DFT-PBEsol run on Zn5SnS2Se4 in C2/m finished: formation energy from the elements = -0.44 eV/atom
DFT-PBEsol run on La2FeGe4 in Amm2 finished: formation energy from the elements = -0.65 eV/atom